HfO2 (amorphous, 6.7 surface F per nm²), surface O atom (bonded to 3 Hf, and to Cl of the adsorbate; 2.6 Å below the adsorbate-free surface's top heavy atom) beside intact adsorbed ClF3, at a coverage of 0.84/nm² by r2SCAN ΔSCF on r2SCAN+rVV10 geometries (remark: its lab check passed, but had no case like this; one small patch, and a learned potential made the glass; the surface is metastable, as it has a lower form; partly dissociated, with a bond stretched by over 18%; at best metastable, as a reacted form is lower) => O 1s core-level binding energy (CLBE, from the surface's pre-adsorption vacuum level, aligned to one measured peak) 536.47 eV, O 1s BE shift from the substrate signal 0.84 eV, initial-state component of the O 1s binding energy shift with respect to the substrate line 1.15 eV, screening component of the substrate-referenced oxygen 1s binding-energy shift -0.31 eV
silylated SiO2 (α-cristobalite, (101) face) with 2.4 –OSi(CH₃)₃ and 2.4 residual OH per nm², O atom (in O2S; bonded to S) of reacted SO2 (turned into CH3O2S (with CH3 from the slab, on Si)), at a coverage of 0.61/nm² by r2SCAN ΔSCF on r2SCAN+rVV10 geometries (remark: its lab check passed, but had no case like this; one of several forms of this termination; other products may be lower) => O 1s core-level binding energy (CLBE, from the surface's pre-adsorption vacuum level, aligned to one measured peak) 536.05 eV, O 1s BE shift from the substrate signal -1.21 eV, initial-state component of the O 1s binding energy shift with respect to the substrate line -0.96 eV, screening component of the substrate-referenced oxygen 1s binding-energy shift -0.25 eV